{"compound": "Mn4AlC2As", "space_group": "P-6m2", "system": "no spin", "method": "PBEsol+SOC", "remark": "doubtful: it includes the strain energy of another functional's geometry", "energy relative to the ferromagnetic start [meV per Mn atom]": 53.24}
{"compound": "Nb₂MnSe₄", "space_group": "No. 12", "system": "ferromagnetic (001) sheets with alternating magnetization", "method": "r²SCAN", "remark": "doubtful: it includes the strain energy of another functional's geometry", "energy relative to the ferromagnetic start [meV per Mn atom]": -3.31}
{"compound": "CdMnSSe", "space_group": "No. 25", "system": "non-spin-polarized", "method": "GGA-PBEsol", "energy relative to the ferromagnetic start [meV per Mn atom]": 748.1}
{"compound": "NaMnSi2O6", "space_group": "C2/c", "system": "spins alternating (001) planes", "method": "BLYP", "remark": "doubtful: it includes the strain energy of another functional's geometry", "energy relative to the ferromagnetic start [meV per Mn atom]": -6.04}
{"compound": "Mn₂AlSi", "space_group": "No. 139", "system": "ferromagnetic (001) sheets with alternating magnetization", "method": "RPA@PBEsol", "remark": "doubtful: it includes the strain energy of another functional's geometry", "energy relative to the ferromagnetic start [meV per Mn atom]": -15.63}
{"compound": "PbMn₂F₆", "space_group": "No. 162", "system": "non-spin-polarized", "method": "GGA-PBEsol", "energy relative to the ferromagnetic start [meV per Mn atom]": 2440}
{"compound": "MnAl (manganese aluminum)", "space_group": "No. 74", "system": "non-spin-polarized", "method": "AM05", "remark": "doubtful: it includes the strain energy of another functional's geometry", "energy relative to the ferromagnetic start [meV per Mn atom]": 111.2}
{"compound": "MnPd₈", "space_group": "No. 139", "system": "ferromagnetic (101) sheets with alternating magnetization", "method": "r²SCAN", "remark": "doubtful", "energy relative to the ferromagnetic start [meV per Mn atom]": 61.66}